Al5P3Sb2 (space group R3m), -1.5% biaxial strain in the (10-10) plane
functional: PET-OMat-S (machine-learned potential)
elastic strain energy: 4.433 meV atom⁻¹
direction-averaged in-plane stress σip (positive for tension): -1.973 GPa

Cu2InGaSe2Te2 (space group C2, No. 5), +3% biaxial strain in the (001) plane, other dimensions held
functional: PET-OMAD-S (machine-learned potential)
lowest ω_opt(Γ) (< 0 if imaginary): 55.42 cm^-1